| Formula | Space group | System | Theory | Tensile surface stress τ averaged over in-plane directions [N/m] |
|---|---|---|---|---|
| CeYb3S6(100) slab | P2_1/m | S-terminated, with Yb beneath | r2SCAN+rVV10 | 0.7 |
| HoRh2Ge2(101) slab | I4/mmm | terminated by a half-occupied layer of Ho, with Rh beneath | r²SCAN | 0.1 |
| GdCuGe | P63/mmc | (10-10) surface, ending in half a plane of Gd over CuGe | r²SCAN | 0.3 |
| CsCeF5 | P21/c | (010) surface, ending in 2 Cs over 4 F | r²SCAN | -0.4 |
| perovskite calcium ferrate(IV) | Pnma | (100) surface, terminated by 2 O, with Ca beneath | r²SCAN | 1.1 |
| B11 ZrAg(100) slab | - | terminated by a half-occupied layer of ZrAg, with ZrAg beneath | r²SCAN | 2.1 |
| ordered Ba1.5Ca0.5Zn(100) slab | P4mm | terminated by a half-occupied layer of Ba2Zn, with BaCaZn beneath | r²SCAN | 0.1 |
| half-Heusler NiZnSb(110) slab | - | NiZnSb-terminated, with NiZnSb beneath | r²SCAN | 0.9 |
| TaFeAs(001) slab | Pnma | Fe-terminated, with As beneath | r²SCAN | 3.3 |
| ordered TiGe0.25Si1.75(010) slab | P-1 | GeSi3-terminated, with 4 Ti beneath | r²SCAN | 2.0 |
| La2AuP2O | C2/m | (20-3) surface, ending in P over O | r²SCAN | 0.9 |
| Ba3Ru2IrO9(10-11) slab | R-3m | terminated by a half-occupied layer of BaO, with Ba beneath | r²SCAN | 0.5 |